Simulation summary

compound, system, theory, remark, result
the gas-phase ligand exchange NbCl5 + AlH(CH3)2 → NbHCl4 + Al(CH3)2Cl, -, ωB97X-D3(BJ), -, interatomic distance R(Nb-H) of the newly created bond in the first product 1.70 Å; MBO(Nb–H) for the new bond in the first product 0.95; Hirshfeld partial charge on the Nb atom of the first product 0.70 e; Al-Cl bond length in the second product (bond formed by the reaction) 2.11 Å; Mayer's bond order for the new aluminum-chlorine bond in the second-listed product 1.14; Hirshfeld partial charge q(Al) in the second product 0.58 e
third intermediate in the aqueous cleavage of the Mo-O bond of MoO2(OH)-OMoO2OH (a cluster model of MoO3) by two HF, "3 further explicit waters, etchant at 1 mol/L, its parts already together, a path on which the metal first binds the new group; at this point: with the bond whole and a new group other than water on the metal", ωB97M-V/SMD//B3LYP-D4, -, Wiberg index of the scissile Mo–O bond to the leaving group 0.16; q_IAO(central Mo) 1.97 e; intrinsic atomic orbital (IAO) charge of the departing oxygen -0.80 e
gas-phase reaction [Sc(OiPr)3]2 → 2 Sc(OiPr)3, -, ωB97M-V//PBE0-D3(BJ), not checked against measurements, reaction enthalpy for dissociation at 298 K 286.8 kJ/mol; Gibbs energy change on reaction at 298 K and 1 bar 209 kJ/mol; Gibbs energy change on reaction at 500 K and 1 bar 154 kJ/mol; Gibbs energy change on reaction at 700 K and 1 bar 99 kJ/mol
the gas-phase dissociative ionization e⁻ + PtI4 → PtI3⁺ (rearranged) + I + 2 e⁻, -, PBE0-D3(BJ)//ωB97X-D3(BJ), not checked against measurements; a ground state's spin is unsure, thermodynamic energy threshold E_thr at 0 K 9.93 eV